Calculated properties

crystal; space group; theory; result
Ba₂Pd₄Sb₃Sc; #115; r2SCAN; "wavelength (dip in reflectance) 430 nm; reflectance (dip in reflectance) 31 %"
B₆Co₁₂Dy; #166; r2SCAN; "plasma frequency 2.76 eV; rms Fermi velocity 2.20 ×10⁵ m/s; resistivity times mean free path 16.9 ×10⁻¹⁶ Ω m²; lowest plasma frequency 2.45 eV; highest plasma frequency 2.91 eV; resistivity times mean free path along best axis 16.8 ×10⁻¹⁶ Ω m²"
BaCuInSn2; Imm2; r2SCAN; formation energy -0.44 eV per atom
GaSiV₆; #38; r2SCAN; states at the Fermi level 0.49 per eV per atom